First-principles data

At the PET-OMat-S (machine-learned potential) level, Co₂PdPt₃Si₆ (space group Pmm2, orthorhombic) shows a heat of formation of -0.52 eV atom⁻¹.
According to DFT-r2SCAN, AuBa₂N (space group R3m, rhombohedral) has a heat of formation of -0.68 eV atom⁻¹.
According to OFR2, orthorhombic NiTiSi (space group Pnma, orthorhombic) (remark: doubtful: it includes the strain energy of another functional's geometry) has a heat of formation of -0.85 eV atom⁻¹.
At the PET-MAD-S 1.6 (machine-learned potential) level, SnGe2Si4C3 (space group Cm) shows a heat of formation of 0.31 eV atom⁻¹.
At the DFT-PBEsol level, copper indium selenide (CuInSe₂) (space group I4̄2m, tetragonal) shows a heat of formation of -0.32 eV atom⁻¹. In the lab, CuInSe2 (I-42d) shows a formation enthalpy of -200 kJ/mol.
At the DFT-HSE06 level, Ni₃PtCuCo₂ (space group P1̄, triclinic) (remark: doubtful: it includes the strain energy of another functional's geometry) shows a heat of formation of -0.12 eV atom⁻¹.
At the PET-OMat-S (machine-learned potential) level, MgPb2SSe2 (space group Imm2) shows a heat of formation of -0.75 eV atom⁻¹.
At the WC level, YAsSe (space group Pnma, orthorhombic) (remark: doubtful: it includes the strain energy of another functional's geometry) shows a heat of formation of -1.52 eV atom⁻¹.